{"formula": "AgAl", "sg": "I4mm", "case": "neutral Ag monovacancy (site 2 of 4), 24-atom cell, Al-rich", "xc": "PET-MAD-S 1.6 (machine-learned potential)", "defect formation energy [eV]": 0.77}
{"formula": "YV6Sn6", "sg": "P6/mmm", "xc": "OFR2", "density of states within about 0.4 eV of the Fermi level [states/eV per atom]": 0.614}
{"formula": "Bi2FeAlO6", "sg": "R-3", "case": "Cd substituting for Fe, 1 in 4", "xc": "DFT-r2SCAN", "remark": "not the ground state", "substitution energy [eV]": 2.18}
{"formula": "BaPdO3", "sg": "C2/m", "case": "(010) slab, 11.3 Å film", "xc": "DFT-HSE06", "calculated smallest direct gap [eV]": 2.943}
{"formula": "YSc2Al3N6", "sg": "P2/m", "xc": "DFT-r2SCAN", "remark": "doubtful: it includes the strain energy of another functional's geometry", "energy of formation [eV per atom]": -1.53}
{"formula": "HgZn2S3", "sg": "P21", "case": "(110) surface, 7.6 Å film", "xc": "DFT-r2SCAN", "surface energy [J/m²]": 0.36}
{"formula": "HPbOI", "sg": "C2/m", "case": "neutral I monovacancy, 32-atom cell, from the pure elements", "xc": "optB88-vdW", "remark": "doubtful: it includes the strain energy of another functional's geometry", "defect formation energy [eV]": 3.27}
{"formula": "Ca2Zn2As3", "sg": "P-1", "case": "neutral Ca monovacancy (6-fold site), 28-atom cell, from the pure elements", "xc": "DFT-PBEsol", "defect formation energy [eV]": 3.53}
{"formula": "MoZnInF6", "sg": "P312", "case": "(11-20) slab, 8.2 Å film", "xc": "DFT-HSE06", "largest spin moment on one atom [μB]": 1.993}
{"formula": "Th3NpO4Se4", "sg": "I4mm", "xc": "DFT-HSE06", "largest spin moment on one atom [μB]": 3.199}
{"formula": "NaYCo4O8", "sg": "F-43m", "case": "neutral Y-on-Co antisite, 28-atom cell, from the pure elements", "xc": "DFT (LDA)", "remark": "doubtful: it includes the strain energy of another functional's geometry", "defect formation energy [eV]": -5.85}
{"formula": "ordered In0.5Ga0.5O", "sg": "R-3m", "case": "(11-20) slab, 6.0 Å film", "xc": "DFT-r2SCAN", "mean distance to the nearest neighbour [Å]": 1.982, "distance between the film's outermost nuclei [Å]": 4.668, "shortest distance between two atoms [Å]": 1.838}
{"formula": "Hf4C3N", "sg": "P4/mmm", "case": "(110) slab, 4.6 Å film", "xc": "DFT-r2SCAN", "surface energy [J/m²]": 1.96}
{"formula": "AuGa2", "sg": "I4/mmm", "case": "under -1% of biaxial strain in the (001) plane", "xc": "rev-vdW-DF2", "density of states within about 0.4 eV of the Fermi level [states/eV per atom]": 0.291}
{"formula": "SrFeB", "sg": "P4/nmm", "case": "(100) slab, 3.7 Å film", "xc": "DFT-PBEsol", "mean distance to the nearest neighbour [Å]": 2.185, "distance between the film's outermost nuclei [Å]": 1.770, "shortest distance between two atoms [Å]": 1.862}
{"formula": "MoIrCo2", "sg": "P4/mmm", "xc": "DFT-PBEsol", "density of states within about 0.4 eV of the Fermi level [states/eV per atom]": 0.998, "spin polarisation near the Fermi level [%]": 2.97, "largest spin moment on one atom [μB]": 0.364}